Computed values

Crystal	Space group	System	Functional	Remark	Result
Na_Mo defect in a free-standing 2H-MoS$_2$ monolayer	-	-	dielectric-dependent range-separated hybrid r2SCAN	such values missed their lab check	E(+1/0) - E$_{VBM}$ 0.51 eV; E$_{CBM}$ - E(+1/0) 2.24 eV; (+1/0) transition level referenced to vacuum -6.15 eV; E(0/-1) - E$_{VBM}$ 1.42 eV; E$_{CBM}$ - E(0/-1) 1.34 eV; (0/-1) transition level referenced to vacuum -5.24 eV
cubic germanium (Ge)	Fd$\bar{3}$m	Ge-site S at the (111) ISF, q = 0	r2SCAN (VASP)	-	relaxation volume Ω$_{rel}$ in the bulk-like region distant from the fault 6.8 Å^3
bis(1-dimethylamino-2-propoxo)nickel adsorbed on bare Cu(111)	-	non-dissociative adsorption, θ = 0.67 nm⁻²	r2SCAN+rVV10	partly dissociated, with a bond stretched by over 18%	total Bader charge summed over the adsorbate atoms, net of nuclear charge -0.40 e; adsorption-induced work function change -1.72 eV; absolute Hirshfeld spin moment of the adsorbate 0.85 μ_B
an isolated pair of neutral As and Pd atoms	-	lowest electronic state found, relative to the separate atoms	scalar-relativistic LDA	not checked against measurements	pair potential V(r) at r = 1.3 Å 36.65 eV; pair potential V(r) at r = 1.4 Å 21.16 eV; pair potential V(r) at r = 1.5 Å 11.44 eV; pair potential V(r) at r = 1.6 Å 5.326 eV; pair potential V(r) at r = 1.8 Å -0.778 eV; pair potential V(r) at r = 2 Å -2.793 eV